Simulation summary

Within HSE06 on r2SCAN geometries, an In atom (neighbours O at 2.03, 2.04, 2.13, 2.34 and 2.54 Å; nearest metal Zn at 3.28 Å; 2.59 Å from the defect) at an O vacancy (charge +1; the missing O was bonded to 1 In, 1 Ga and 2 Zn; nearest metals Ga at 1.8 Å, Zn at 2.1 Å, Zn at 2.5 Å, In at 2.6 Å and Ga at 3.5 Å) in InGaZnO4 quenched into the amorphous state at 3 K ps⁻¹ (remark: a learned potential made the glass; it may ionize in a larger cell; this form is never the stable one in HSE06) is found to have a local s spin magnetization inside the PAW sphere of 0.003 electrons, a np↑ − np↓ within the atomic PAW sphere of 0.000 electrons and an on-site d spin population (PAW sphere) of 0.001 electrons.